First-principles data

* Co₂NiRuSi₈ [No. 25]: DFT (PBE) (remark: doubtful: the cell and its end members may not have kept one structure) mixing energy relative to CoNiSi₄ and CoRuSi₄ in the Pmmn structure 12.83 meV/atom